Computed values

1. Al(100) [Fm-3m] on top of ScSi(010) [Cmcm]: r2SCAN+rVV10 interface separation energy 1.80 J/m^2, shortest interatomic distance across the interface 2.62 Å, contact potential 1.71 eV
2. HfO$_2$(11-1) [P2$_1$/c] on top of CdTe(100) [F-43m]: r2SCAN+rVV10 with HSE06 band edges valence band lineup (HfO$_2$ measured from CdTe) -3.21 eV, conduction band lineup (HfO$_2$ measured from CdTe) 1.17 eV
3. I4/m Ti5Se4(110) on Pnma BaCu2Se2(100): r2SCAN+rVV10 shortest interatomic distance across the interface 2.42 Å, potential step due to the interface dipole -1.08 eV
4. MoSi$_2$(001) [I4/mmm] on top of YH$_2$(111) [Fm-3m]: r2SCAN+rVV10 interface separation energy 2.41 J/m^2, shortest interatomic distance across the interface 1.69 Å, contact potential 1.71 eV
5. Ti$_3$AlN(100) [Pm-3m] on top of TiN(100) [Fm-3m]: r2SCAN+rVV10 interface separation energy 4.06 J/m^2, shortest interatomic distance across the interface 2.01 Å, contact potential 1.06 eV
6. MgSiAs$_2$(001) [I-42d] on top of CuBr(100) [F-43m], coincidence cell 2: r2SCAN+rVV10 with dielectric-dependent hybrid r2SCAN band edges (remark: not checked against measurements) valence band lineup (MgSiAs$_2$ measured from CuBr) -0.12 eV, conduction band lineup (MgSiAs$_2$ measured from CuBr) -0.82 eV
7. Si(110)–Ti$_3$Ga interface: r²SCAN interface energy per unit area 0.05 J/m^2
8. ZrSi(010) [Cmcm] on top of Ag$_2$SiO$_3$(001) [P2$_1$2$_1$2$_1$]: r2SCAN+rVV10 shortest interatomic distance across the interface 1.72 Å, potential step due to the interface dipole -0.64 eV
9. SnO$_2$(100) [P4$_2$/mnm] on top of MgSiN$_2$(100) [Pna2$_1$]: r2SCAN+rVV10 interface separation energy 2.41 J/m^2, shortest interatomic distance across the interface 1.68 Å, potential step due to the interface dipole 1.98 eV
10. Cu$_3$Au(100) [Pm-3m] on top of ScSb(100) [Fm-3m]: r2SCAN+rVV10 interface separation energy 2.00 J/m^2, shortest interatomic distance across the interface 2.52 Å, contact potential 0.26 eV
11. junction between LaScO$_3$ and La$_{0.5}$Y$_{0.5}$Al$_{0.25}$Sc$_{0.75}$O$_3$ on a (001) NdScO$_3$ substrate: a dielectric-dependent hybrid + SOC (remark: this method failed a lab check: barrier for electrons) conduction band lineup (La$_{0.5}$Y$_{0.5}$Al$_{0.25}$Sc$_{0.75}$O$_3$ measured from LaScO$_3$) 0.155 eV
12. Tl(10-10)/1L-GaSe: r2SCAN+rVV10 with HSE06 band edges (remark: this method failed a lab check: a barrier's change between two contacts, against spectra) Φ$_{Bn}$ 0.519 eV, Φ$_{Bp}$ 2.469 eV